| crystal | space group | case | functional | result |
|---|---|---|---|---|
| cesium vanadium iodide (CsVI6) | C2/m | - | N12-SX | net magnetization 0.04 μB/atom |
| InZnAsO | R-3m | - | PBEsol | D_calc 6.805 g/cm³; mean nearest-neighbour distance 2.318 Å; unit-cell parameter a 3.845 Å; unit-cell parameter c 31.00 Å; avg. NN distance at the In site (4 neighbors) 2.252 Å |
| Pb5C2Ge3 | Cm | - | HSE06 | E_f 0.87 eV per atom |
| Cs2HgPbCl6 | Fm-3m | - | r²SCAN | volume per atom 33.1 Å³/atom |
| vanadium zirconium selenide (VZr2Se6) | P-31m | - | LDA | computed bandgap 0.00 eV |
| NiAs-type titanium(II) sulfide | - | +3% shear deformation between [11-20] and [1-100] | HSE06 | computed bandgap 0.00 eV |
| Ba2MgS2BrCl | I4mm | - | PBEsol | conduction-band effective mass 0.79 m0 |
| magnesium silver tin telluride (MgAg2SnTe4) | I-4 | - | HSE06 | computed bandgap 1.13 eV |
| Rb2P5N | Fmmm | - | r²SCAN | maximum zone-centre phonon frequency ω_max of the modelled cell 1303 cm⁻¹ |
| Cs2ZrBr5I | I4mm | -1.6% (100) biaxial strain | PBEsol | computed bandgap 2.14 eV |
| intermetallic SrYZn2Ga2 | P-3m1 | - | r²SCAN | C33 74.44 GPa; C44 33.08 GPa; Poisson's ratio from the Hill-averaged bulk and shear moduli 0.204; polycrystalline longitudinal elastic wave velocity vl 4.518 km/s; speed of sound (shear waves, polycrystal) 2.753 km/s; Debye temperature ΘD from the average sound velocity 321.4 K |
| Cu2ZrSeS2 | Cm | - | PBEsol | hole effective mass (harmonic mean over directions) 0.527 m0; Voigt–Reuss–Hill shear modulus 23.16 GPa; Young's modulus (Voigt–Reuss–Hill average) 61.40 GPa; maximum zone-centre phonon frequency ω_max of the modelled cell 352.5 cm⁻¹; E_mix (ref. Cu2ZrS3 and Cu2ZrSe3, both C2/m) 1.474 meV/atom; Poisson's ratio from the Hill-averaged bulk and shear moduli 0.326 |